We ran r2SCAN on Sr2Pt2Si (C2/c) and found that its density of states at the Fermi level with spin-orbit coupling is 0.38 per eV per atom. When TiTa3W4 (Immm, orthorhombic) is calculated with r2SCAN, the density of states at the Fermi level with spin-orbit coupling is 0.91 per eV per atom and the cohesive energy including spin-orbit coupling is 7.23 eV atom⁻¹. When La2Ir2Zn (C2/c, monoclinic) is calculated with r2SCAN, the density of states at the Fermi level with spin-orbit coupling is 0.36 per eV per atom and the cohesive energy including spin-orbit coupling is 5.11 eV atom⁻¹. We ran r2SCAN on Fe2Pt8Au (C2/m, monoclinic) and found that its density of states at the Fermi level with spin-orbit coupling is 0.70 per eV per atom. We ran r2SCAN+U+rVV10 on Tl3Fe2Cl8 (P-1, triclinic) and found that its density of states at the Fermi level with spin-orbit coupling is 0.69 per eV per atom. When IrHgIn3 (Pm-3m, cubic) is calculated with r2SCAN, the density of states at the Fermi level with spin-orbit coupling is 0.23 per eV per atom. When LaMg2Bi2 (P-3m1) is calculated with r2SCAN+rVV10, the density of states at the Fermi level with spin-orbit coupling is 0.51 per eV per atom. When Ag8Te2S (C2/m, monoclinic) is calculated with r2SCAN, the density of states at the Fermi level with spin-orbit coupling is 0.28 per eV per atom. We ran r2SCAN on Mn2Fe2NiIrGa2 (P-4m2, tetragonal) and found that its density of states at the Fermi level with spin-orbit coupling is 0.62 per eV per atom. When Pd2GeSb (P21/c, monoclinic) is calculated with r2SCAN, the density of states at the Fermi level with spin-orbit coupling is 0.37 per eV per atom. When Th2BeC2 (I4/mmm, tetragonal) is calculated with r2SCAN, the density of states at the Fermi level with spin-orbit coupling is 0.53 per eV per atom. When Nd3TiSb5 (P63/mcm, hexagonal) is calculated with r2SCAN+rVV10, the density of states at the Fermi level with spin-orbit coupling is 0.35 per eV per atom.